Calculated properties

compound & space group & case & method & remark & result \\
\hline
MgMnSi₂O₆ & C2/c & at 300 K & r2SCAN+U & - & κ_lat 4.5 W/m-K; lattice contribution to thermal conductivity in the isotopically pure limit 4.5 W/m-K; lattice thermal conductivity at a grain size of 100 nm 3.6 W/m-K; lattice heat diffusivity 1.8 mm²/s; volumetric heat capacity at constant volume 2.42 MJ/(m³ K); heat-capacity-weighted phonon–phonon linewidth in per cent of frequency 2.4 \\
spinel Y₂MgS₄ & Fd3̄m & at 600 K & DFT-r2SCAN & - & frequency below which phonons contribute 50% of κ_L in 100 nm grains 59 1/cm; frequency below which phonons contribute 90% of κ_L in 100 nm grains 159 1/cm \\
Zn₂InGaO₅ & P6₃/mmc & - & DFT-r2SCAN & - & static relative permittivity 10.3 \\
C26H32N4O8Zn & P-1 & holes & HSE06 + SOC & The holes are so heavy that they may hop rather than move in bands, which the calculation assumes & Seebeck coefficient S at T = 300 K and doping concentration 1e+18 cm⁻³ 696 μV/K; Seebeck coefficient S at T = 300 K and doping concentration 1e+19 cm⁻³ 498 μV/K; Seebeck coefficient S at T = 300 K and doping concentration 1e+20 cm⁻³ 297 μV/K; Seebeck coefficient S at T = 300 K and doping concentration 1e+21 cm⁻³ 71 μV/K \\
Ge2SeS & Pmc21 & - & HSE06 + SOC & - & thermoelectric power of the undoped crystal at 900 K -362 μV/K \\
VO₂ & C2/m & - & r2SCAN+U & - & nearest-neighbour bond length d(V–O) 1.74 Å \\
K6Si2O7 & P21/c & holes & r2SCAN + SOC & The holes are so heavy that they may hop rather than move in bands, which the calculation assumes & Seebeck coefficient S at T = 300 K and doping concentration 1e+18 cm⁻³ 756 μV/K; Seebeck coefficient S at T = 300 K and doping concentration 1e+19 cm⁻³ 557 μV/K; Seebeck coefficient S at T = 300 K and doping concentration 1e+20 cm⁻³ 359 μV/K; Seebeck coefficient S at T = 300 K and doping concentration 1e+21 cm⁻³ 159 μV/K \\
Ba₂GeAs₂ & P2₁/c & - & r2SCAN+rVV10 & - & √⟨u²⟩ per Cartesian component for Ba at 298 K 0.106 Å; √⟨u²⟩ per Cartesian component for Ge at 298 K 0.102 Å; √⟨u²⟩ per Cartesian component for As at 298 K 0.106 Å \\
NbRhGe & F4̄3m & - & DFT-r2SCAN & - & specific heat at constant volume at 298 K 0.258 J g⁻¹ K⁻¹ \\
La₃TaO₇ & Cmmm & holes in the valence band & HSE06 + SOC & - & Seebeck coefficient S at T = 600 K and doping concentration 1e+18 cm⁻³ 786 μV/K; Seebeck coefficient S at T = 600 K and doping concentration 1e+19 cm⁻³ 587 μV/K; Seebeck coefficient S at T = 600 K and doping concentration 1e+20 cm⁻³ 390 μV/K; Seebeck coefficient S at T = 600 K and doping concentration 1e+21 cm⁻³ 198 μV/K \\
BaCa₂Y₆O₁₂ & P6̄ & - & DFT-r2SCAN & - & percent a-axis strain at 1% volumetric strain 0.38; per cent change in c-axis length for a unit-cell volume change of 1 per cent 0.24 \\
GdTe & Fm3̄m & - & r2SCAN+rVV10 & - & vibrational free energy at 50 K 17 meV per atom; vibrational free energy at 100 K 9 meV per atom; vibrational free energy at 200 K -21 meV per atom; vibrational free energy at 298 K -63 meV per atom; vibrational free energy at 600 K -238 meV per atom; vibrational free energy at 1000 K -529 meV per atom \\